Simulation summary

[r2SCAN meta-GGA] InP [F-43m], S on P's site at the In core of the 30° Shockley partial, Burgers vector 1/6⟨112⟩, line along ⟨110⟩, glide plane (111), core structure: glide set, with its core atoms paired along the line, one defect per 16.7 Å of line: S nearest-neighbour distance at the dislocation core (q = +1) = 2.58 Å, Löwdin Q(S), core site, charge state +1 = -0.27 e, distance of the lowest-energy site from the dislocation core centre, charge state +1 = 3.3 Å, percentage excess in Voronoi volume, in the pristine core, at its preferred site in charge state +1 = -0.6 %